{"compound": "O-deficient site (V_O) with 2 F added, close to the a-Al2O3/a-InGaZn4O7 interface", "system": "1.0 angstroms inside the InGaZn4O7 (amorphous) from interface 1", "method": "DFT-r2SCAN", "remark": "one site in one model; shallow levels aren't counted", "only stable charge state within the gap of amorphous InGaZn4O7 [e]": 0.00}
{"compound": "bixbyite-In2O3(001)/a-Al2O3 heterostructure", "system": "O atom (bonded to 4 In at 2.13 to 2.24 Å; 7.5 Å into the bixbyite In2O3 from the interface) in a stack", "method": "HSE06 ΔSCF", "remark": "atoms' shifts narrowly missed their lab check; one small model of the interface", "core-level O 1s binding-energy shift (relative to the mean line inside the bixbyite In2O3) [eV]": -0.07}